Calculated properties

Task: estimate the PBEsol result for Ca3Zn3Bi2SbH3 in R3, no. 146.
Answer: aggregate compressional wave velocity V_P 3.780 km/s, S-wave velocity of the polycrystalline material 2.196 km/s and elastic-constant Debye temperature T_D 268.9 K

Task: estimate the PBEsol result for NbMoAl in Imma, no. 74.
Answer: aggregate compressional wave velocity V_P 6.357 km/s, S-wave velocity of the polycrystalline material 3.304 km/s and elastic-constant Debye temperature T_D 435.9 K

Q: What does PBEsol give for Sn2TaSb3O12 in P1, no. 1?
A: The aggregate compressional wave velocity V_P is 5.248 km/s, the S-wave velocity of the polycrystalline material is 3.072 km/s and the elastic-constant Debye temperature T_D is 433.0 K.

Q: What does PBEsol give for ScPt2Ni in P4/mmm, no. 123?
A: The aggregate compressional wave velocity V_P is 4.883 km/s, the S-wave velocity of the polycrystalline material is 2.645 km/s and the elastic-constant Debye temperature T_D is 360.8 K.

Task: estimate the r2SCAN result for MgBeCd4Se2Te4 in C2.
Answer: aggregate compressional wave velocity V_P 3.607 km/s, S-wave velocity of the polycrystalline material 1.800 km/s and elastic-constant Debye temperature T_D 193.0 K

Q: What does PBEsol give for Ti4AlSn in C2/m, no. 12?
A: The aggregate compressional wave velocity V_P is 6.169 km/s, the S-wave velocity of the polycrystalline material is 3.422 km/s and the elastic-constant Debye temperature T_D is 440.9 K.

Task: estimate the PBEsol result for La2Cr4Si3GeC2 in I4mm.
Answer: aggregate compressional wave velocity V_P 7.057 km/s, S-wave velocity of the polycrystalline material 4.338 km/s and elastic-constant Debye temperature T_D 587.4 K

Task: estimate the PBEsol result for BaSr3In4N4 in I4mm.
Answer: aggregate compressional wave velocity V_P 4.214 km/s, S-wave velocity of the polycrystalline material 2.381 km/s and elastic-constant Debye temperature T_D 285.8 K